| Formula | System | Functional | Remark | Impurity segregation energy with respect to a substitutional lattice site in bulk NiSi₂ (negative if bound) [eV] |
|---|---|---|---|---|
| As replacing Si at the Σ5 (310) symmetric tilt boundary about [001] in fluorite-structured NiSi₂ | replacing silicon 1.1 Å from the grain-boundary plane, one solute atom for every 0.92 nm² | DFT (r2SCAN) | not checked against measurements | -0.51 |